{"compound": "a-(SiO2)0.606(B2O3)0.187(Al2O3)0.103(GeO2)0.103", "method": "r2SCAN+rVV10", "remark": "a learned potential made the glass", "density [g/cm³]": 2.307, "Young's modulus [GPa]": 56.871, "mean coordination of the cations": 3.774, "mean bond length [Å]": 1.598, "formation energy [eV/atom]": -2.762}
{"compound": "amorphous Sb55Ga11Se18Te16", "method": "r2SCAN+rVV10", "remark": "a learned potential made the glass", "density [g/cm³]": 5.77}
{"compound": "amorphous Hf69Ta31 oxide", "method": "r2SCAN+rVV10", "remark": "a learned potential made the glass", "density [g/cm³]": 9.126, "Young's modulus [GPa]": 140.239, "mean coordination of the cations": 6.391, "mean bond length [Å]": 2.073, "formation energy [eV/atom]": -3.498}
{"compound": "amorphous Ge20As10Se70", "method": "a learned potential", "density [g/cm³]": 3.971, "number density [atoms/nm³]": 30.940, "mean coordination": 2.504}
{"compound": "a-Si0.9B0.1O0.21N1.16", "method": "r2SCAN+rVV10", "remark": "a learned potential made the glass", "density [g/cm³]": 2.896, "Young's modulus [GPa]": 224.187, "mean coordination of the cations": 3.926, "mean bond length [Å]": 1.706, "formation energy [eV/atom]": -1.272}
{"compound": "amorphous Ge31Sb16As11Se42", "method": "r2SCAN+rVV10", "remark": "a learned potential made the glass", "density [g/cm³]": 4.962, "Young's modulus [GPa]": 28.085, "mean coordination": 2.943, "mean bond length [Å]": 2.528, "formation energy [eV/atom]": -0.084}
{"compound": "a-Ge18Si25Sb8Se49 (at.%)", "method": "r2SCAN+rVV10", "remark": "a learned potential made the glass", "density [g/cm³]": 4.037, "Young's modulus [GPa]": 26.517, "mean coordination": 2.943, "mean bond length [Å]": 2.409, "formation energy [eV/atom]": -0.200}
{"compound": "a-(Al2O3)0.426(SiO2)0.441(BaO)0.088(Y2O3)0.044", "method": "r2SCAN+rVV10", "remark": "a learned potential made the glass", "density [g/cm³]": 3.153, "Young's modulus [GPa]": 98.836, "mean coordination of the cations": 4.598, "mean bond length [Å]": 1.902, "formation energy [eV/atom]": -3.183}
{"compound": "a-Al2O3–La2O3–Y2O3 (64 mol% Al2O3, 18 mol% La2O3, 18 mol% Y2O3)", "method": "r2SCAN+rVV10", "remark": "a learned potential made the glass", "density [g/cm³]": 4.27}
{"compound": "Fe77Zr11B12 amorphous alloy (at.%)", "method": "r²SCAN", "remark": "a learned potential made the glass", "density [g/cm³]": 7.33}
{"compound": "amorphous Ta84Ge9Ti7 oxide", "method": "r2SCAN+rVV10", "remark": "a learned potential made the glass", "density [g/cm³]": 7.121, "Young's modulus [GPa]": 91.300, "mean coordination of the cations": 5.540, "mean bond length [Å]": 1.943, "formation energy [eV/atom]": -2.931}
{"compound": "amorphous Si51Al49 oxynitride with 12% N", "method": "r2SCAN+rVV10", "remark": "a learned potential made the glass", "density [g/cm³]": 2.723, "Young's modulus [GPa]": 114.265, "mean coordination of the cations": 4.159, "mean bond length [Å]": 1.730, "formation energy [eV/atom]": -2.778}
{"compound": "a-(SiO2)0.765(Y2O3)0.167(Ta2O5)0.068", "method": "a learned potential", "density [g/cm³]": 3.650, "number density [atoms/nm³]": 69.793, "mean coordination of the cations": 4.808}
{"compound": "a-(ZrO2)0.475(Al2O3)0.13(HfO2)0.203(SiO2)0.192", "method": "r2SCAN+rVV10", "remark": "a learned potential made the glass", "density [g/cm³]": 5.31}
{"compound": "a-(La2O3)0.471(HfO2)0.441(ZrO2)0.088", "method": "r2SCAN+rVV10", "remark": "a learned potential made the glass", "density [g/cm³]": 7.13}
{"compound": "Co83P17 amorphous alloy (at.%)", "method": "r²SCAN", "remark": "a learned potential made the glass", "density [g/cm³]": 8.27}
{"compound": "amorphous Ge28Sn6Se66", "method": "r2SCAN+rVV10", "remark": "a learned potential made the glass", "density [g/cm³]": 4.324, "Young's modulus [GPa]": 16.084, "mean coordination": 2.657, "mean bond length [Å]": 2.424, "formation energy [eV/atom]": -0.222}
{"compound": "a-(SiO2)0.667(K2O)0.167(P2O5)0.167", "method": "r2SCAN+rVV10", "remark": "a learned potential made the glass", "density [g/cm³]": 2.31}
{"compound": "a-(HfO2)0.467(La2O3)0.167(Y2O3)0.167(TiO2)0.2", "method": "r2SCAN+rVV10", "remark": "a learned potential made the glass", "density [g/cm³]": 6.83}
{"compound": "amorphous Si77Y23 oxynitride with 47% N", "method": "r2SCAN+rVV10", "remark": "a learned potential made the glass", "density [g/cm³]": 3.42}
{"compound": "amorphous Si69Ca31 oxynitride with 10% N", "method": "r2SCAN+rVV10", "remark": "a learned potential made the glass", "density [g/cm³]": 2.704, "Young's modulus [GPa]": 79.893, "mean coordination of the cations": 4.664, "mean bond length [Å]": 1.951, "formation energy [eV/atom]": -2.903}
{"compound": "a-(Ta2O5)0.25(SiO2)0.487(HfO2)0.262", "method": "r2SCAN+rVV10", "remark": "a learned potential made the glass", "density [g/cm³]": 5.62}
{"compound": "amorphous Hf56Nb44 oxide", "method": "r2SCAN+rVV10", "remark": "a learned potential made the glass", "density [g/cm³]": 6.87}
{"compound": "a-(SiO2)0.622(GeO2)0.267(Al2O3)0.111", "method": "r2SCAN+rVV10", "remark": "a learned potential made the glass", "density [g/cm³]": 2.68}
{"compound": "Ni69Mg12Si19 amorphous alloy (at.%)", "method": "r²SCAN", "remark": "a learned potential made the glass", "density [g/cm³]": 6.97}
{"compound": "a-(SiO2)0.69(Ta2O5)0.19(MgO)0.119", "method": "a learned potential", "density [g/cm³]": 3.932, "number density [atoms/nm³]": 66.081, "mean coordination of the cations": 4.480}
{"compound": "W60Zr40 amorphous alloy", "method": "r²SCAN", "remark": "a learned potential made the glass", "density [g/cm³]": 12.8}
{"compound": "Co54Fe31Hf15 amorphous alloy (at.%)", "method": "r²SCAN", "remark": "a learned potential made the glass; some cells are partly ordered", "density [g/cm³]": 9.91}
{"compound": "a-In19Te81 (at.%)", "method": "r2SCAN+rVV10", "remark": "a learned potential made the glass", "density [g/cm³]": 5.75}
{"compound": "Fe63Ta14Nb8P15 amorphous alloy (at.%)", "method": "r²SCAN", "remark": "a learned potential made the glass", "density [g/cm³]": 9.20}
{"compound": "a-Ge39Sb21Se24S16 (at.%)", "method": "r2SCAN+rVV10", "remark": "a learned potential made the glass", "density [g/cm³]": 4.826, "Young's modulus [GPa]": 35.001, "mean coordination": 3.003, "mean bond length [Å]": 2.515, "formation energy [eV/atom]": -0.078}
{"compound": "a-Si0.91Ca0.09O1.18N0.48", "method": "r2SCAN+rVV10", "remark": "a learned potential made the glass", "density [g/cm³]": 2.58}